## Ga2Ag3Te5(100) surface [Imm2, no. 44], slab: large
BEEF-vdW, on RPBE's structures results
BEEF-vdW adsorption energy of COOH: -0.17 eV
BEEF-vdW adsorption energy of HCOO: -0.03 eV
COOH adsorption energy minus HCOO adsorption energy using the BEEF-vdW functional: -0.14 eV

## AuAs(101) surface [P42/mmc, no. 131], slab: large
BEEF-vdW, on RPBE's structures results
BEEF-vdW adsorption energy of COOH: -0.52 eV
BEEF-vdW adsorption energy of HCOO: -0.79 eV
COOH adsorption energy minus HCOO adsorption energy using the BEEF-vdW functional: 0.26 eV

## Co3Al2Ge4 [P-3m1], (0001) surface, slab: large
BEEF-vdW, on RPBE's structures results
BEEF-vdW adsorption energy of COOH: -0.38 eV
BEEF-vdW adsorption energy of HCOO: -0.85 eV
COOH adsorption energy minus HCOO adsorption energy using the BEEF-vdW functional: 0.47 eV

## AlCo2Ge2(0001) surface [P-3m1, no. 164], slab: large
BEEF-vdW, on RPBE's structures results
BEEF-vdW adsorption energy of COOH: -0.32 eV
BEEF-vdW adsorption energy of HCOO: -0.52 eV
COOH adsorption energy minus HCOO adsorption energy using the BEEF-vdW functional: 0.20 eV